Simulation summary

initially bare amorphous HfO2, after adsorbing 2.5 HCl per nm², 1.20 nm² cell
functional: r2SCAN+rVV10
remark: a rebuilt layer, which a real surface needn't reach; from a provisional projection; one patch of a glass that a learned potential made
mean Cl-Hf ICOHP for added Cl bonded to 2 Hf: -2.91 eV
⟨ICOBI⟩(Cl–Hf), added Cl, CN_Hf = 2: 0.44